Computed values

Crystal & System & Method & Remark & r‡(Hf–I) for the reacting atoms [Å] & r‡(Hf–W) for the reacting atoms [Å] & r‡(I–W) for the reacting atoms [Å] \\
\hline
clean W(110) & reaction HfI4 → HfI3* + I* at a full inhibitor layer of pyridine (bound by pyridine → C5H4N* + ½ H2; 4.7 per nm²), less one molecule per cell,, 1.48 nm² cell & r2SCAN+rVV10 & the inhibitors move aside, over an unknown barrier & 3.61 & 3.42 & 2.77 \\